| formula | space group | theory | atomic volume [A^3/atom] |
|---|---|---|---|
| FeNb₁₁ | Immm, No. 71 | GGA-PBEsol | 17 |
| ordered HgS₀.₅Se₀.₅ | R3m, No. 160 | GGA-PBEsol | 27 |